Simulation summary

Task: estimate the r²SCAN+rVV10 result for ZnSr2SbP (P21/m, no. 11).
Answer: energy spacing of the two uppermost valence bands 0.51 eV

Q: What does DFT-r2SCAN give for CaOHCl (P63mc, no. 186)?
A: The m* of holes parallel to the (001) plane is 3.1 m0 and the hole effective mass along the c axis is 3.1 m0.